At the HSE06 hybrid DFT level, monoclinic CoVO4 (P2/c, No. 13) shows a computed lowest direct bandgap of 1.755 eV.

According to r2SCAN meta-GGA, rhombohedral Pb2MgSnS4 (R-3m, No. 166) has an atomic volume of 23.9 Å^3/atom.